Task: estimate the r2SCAN ΔSCF result for the V_O–V_Ti complex in rutile (O₂Ti) (charge -2, atom: O with 2 Ti at 1.82 Å, 2.0 Å from the defect) (remark: such values missed their lab check).
Answer: core-level O 1s binding-energy shift (relative to the perfect crystal) -0.26 eV, initial-state part of the O 1s shift (relative to the perfect crystal) -0.14 eV and final-state (screening) part of the O 1s shift (relative to the perfect crystal) -0.12 eV

Task: estimate the ωB97X-D3(BJ) result for gaseous CHF2⁻ (singlet, anion of: difluoromethyl radical).
Answer: Hirshfeld charge on the C atom -0.39 e, Hirshfeld charge on the H atom -0.06 e and Hirshfeld charge on each F atom -0.28 e